crystal	symmetry	system	theory	result
HgTeO₃	P1̄, No. 2	-	DFT-r2SCAN	electronic permittivity 4.76; ionic permittivity 12.8; refractive index 2.18; birefringence 0.054; reflectance below the gap 0.138; electronic polarisability 10.6 Å³ per formula unit
palmierite-type Ba₃P₂O₈	-	600 K	DFT-r2SCAN	cubic forces at classical thermal displacements percent of harmonic 21; four phonon percent of heat carrying phonons scattering 29; tunnelling percent of conductivity 33
Ca₂Rb₂Si₃O₉	Pc, No. 7	-	DFT-r2SCAN	elastic constant (C11) 123 GPa; elastic constant (C12) 44.1 GPa; elastic constant (C13) 37.6 GPa; elastic constant (C22) 92.8 GPa; elastic constant (C23) 50.1 GPa; elastic constant (C33) 106 GPa
SbTe	P3̄m1, No. 164	-	r²SCAN+rVV10	vibrational free energy (50 K) 15 meV/atom; vibrational free energy (100 K) 7 meV/atom; vibrational free energy (200 K) -25 meV/atom; vibrational free energy (298 K) -70 meV/atom; vibrational free energy (600 K) -249 meV/atom; vibrational free energy (1000 K) -548 meV/atom